compound & symmetry & case & method & remark & result \\
\hline
TiV2MoO10 & P4 & neutral O vacancy (next to 1 Mo), 28-atom cell & hybrid DFT (HSE06) & - & theoretical HOMO-LUMO gap 1.307 eV; total magnetic moment per cell 2 Bohr magnetons \\
monoclinic InCoTiSe3 & P2_1/m, No. 11 & neutral interstitial indium (In_{i}), 36 atoms per supercell & DFT-PBEsol & - & max. displacement of host atoms 0.439 Å \\
rhombohedral Be17Hf2 & R-3m, No. 166 & tantalum dopant on a hafnium site (Ta_{Hf}), on 1 of 4 sublattice sites & hybrid DFT (HSE06) & - & density of states within about 0.4 eV of the Fermi energy 0.129 states/eV per atom \\
monoclinic ordered Cd0.75Zn0.25S0.75Te0.25 & Pm, No. 6 & - & DFT (r2SCAN) & - & V/N 26.0 Å^3/atom \\
trigonal BaYCu2Ge2 & P-3m1, No. 164 & neutral barium antisite on the yttrium site (Ba_{Y}), 24 atoms per supercell & DFT (LDA) & - & density of states within about 0.4 eV of the Fermi energy 0.581 states/eV per atom \\
trigonal ordered LiNbSe1.5S0.5(11-20) surface & P3m1, No. 156 & 5.2-Å-thick slab & HISS & doubtful: it includes the strain energy of another functional's geometry & E_surf 1.06 J/m^2 \\
monoclinic WTaAs3(100) surface & C2/m, No. 12 & 22.1-Å-thick slab & DFT-PBEsol & - & density of states within about 0.2 eV of the Fermi energy 0.504 states/eV per atom \\
orthorhombic In2AsPS6 & Imm2, No. 44 & - & hybrid DFT (HSE06) & - & V/N 26.8 Å^3/atom \\
Ti2C & - & (100) film, approx. thickness 10 Å, Zr instead of the outermost Ti & DFT-PBEsol & - & ⟨dNN⟩ 2.116 Å; vertical distance between the top and bottom atoms 9.313 Å; nearest-neighbour separation between a substitutional atom and the host film 2.153 Å \\
trigonal BaSr2Ca4 & P3m1, No. 156 & neutral barium antisite on the calcium site (Ba_{Ca}) (next to 3 Ba, 6 Ca and 3 Sr), 28-atom supercell, referenced to the pure elements & hybrid DFT (HSE06) & doubtful: it includes the strain energy of another functional's geometry & defect formation enthalpy ΔHf 0.04 eV \\
tetragonal Ta4NbC4(001) surface & I4/m, No. 87 & 4.4-Å-thick slab & DFT-PBEsol & - & E_surf 2.28 J/m^2 \\
orthorhombic Mg2PbSnSe4 & Pmm2, No. 25 & - & PBEsol0 & - & theoretical max. energy gap near EF 1.737 eV; theoretical HOMO-LUMO gap 1.737 eV \\